First-principles data

Q: What does DFT (r2SCAN) give for Ti4S5TeSe2 in Cm, #8?
A: The cell volume per atom is 21.6 Å^3/atom.